DFT results

| Crystal | Symmetry | System | Functional | Remark | Result | observed |
|---|---|---|---|---|---|---|
| orthorhombic W<sub>2</sub>MoSi<sub>6</sub> | Fmmm, No. 69 | neutral Si<sub>W</sub> center, 27-atom simulation cell | r²SCAN | - | mean outward displacement of first-shell atoms from the defect site 0.030 angstrom; maximum host-atom displacement 0.185 angstrom | - |
| wurtzite zinc sulfide | P6<sub>3</sub>mc, No. 186 | (11-20) surface plane, thickness t = 7.6 Å | GGA-PBE | doubtful: it includes the strain energy of another functional's geometry | γ<sub>surf</sub> 0.36 J m⁻² | - |
| hexagonal Ti<sub>5</sub>Ge<sub>3</sub> | P6<sub>3</sub>/mcm, No. 193 | - | GGA-PBEsol | - | unit cell dimension a 7.499 angstrom; lattice parameter c 5.150 angstrom | a = 7.54, c = 5.22 Å (D8_8) |
| orthorhombic strontium iodide | Pnma, No. 62 | (001) surface plane, thickness t = 12.8 Å | GGA-PBE | - | CBM depth below vacuum 3.48 eV | - |
| tetragonal Sr<sub>2</sub>SeS | P4/mmm, No. 123 | Sb<sub>Se</sub> center, 1/8 substitution | PET-OMat-S (machine-learned potential) | - | substitution energy 3.37 eV | - |
| niobium nitride | - | film, in (10-10) orientation,, ~8 Å thick, outermost Nb replaced by Ta | GGA-PBE | - | mean nearest-neighbour distance 2.148 angstrom; vertical height h between the lowest and highest atoms 6.447 angstrom; minimum distance d<sub>min</sub> from a substitution site to any atom in the rest of the slab 2.115 angstrom | - |
| tetragonal Sr<sub>2</sub>TiSnO<sub>6</sub> | I4/m, No. 87 | vanadium incorporated on the Ti sublattice, 1/4 substitution | GGA-PBE | - | cell spin magnetic moment 1 Bohr magnetons; largest local spin magnetic moment μ<sub>spin</sub> 0.914 Bohr magnetons | - |
| tetragonal MgNiO<sub>2</sub> | P4/mmm, No. 123 | - | DFT-LDA | doubtful | net spin moment 0.00 μ_B/atom | - |